DFT results

We ran HSE06 hybrid DFT on a (100) slab of zinc nickel cyanide in P42/mcm, No. 132 (top layer half a layer of Zn, then 2 N, from the bulk band edges) and found that its E_vac − E_VBM is 8.42 eV.
We ran HSE06 hybrid DFT on the (001) surface of MgGe2O5 in P-1 (ending in half a plane of Ge over O, from the bulk band edges) and found that its E_vac − E_VBM is 8.40 eV.
When a (101) slab of cesium hydrogen sulfide in I4/m, No. 87 (top layer Cs, then CsS2H, from the bulk band edges) is calculated with HSE06 hybrid DFT, the E_vac − E_VBM is 5.27 eV.
We ran r2SCAN meta-GGA on a (011) slab of La2NCl3 in Ibam, No. 72 (top layer La, then Cl, from the bulk band edges) and found that its E_vac − E_VBM is 4.96 eV.